1. tetragonal AlNi₃Y₂Si₄ [P-4m2, no. 115]: r2SCAN wavelength (dip in reflectance) 690 nm, reflectance (dip in reflectance) 43 %
2. orthorhombic Zn₂PdZr [Cmcm, no. 63]: r2SCAN wavelength (dip in reflectance) 650 nm, reflectance (dip in reflectance) 53 %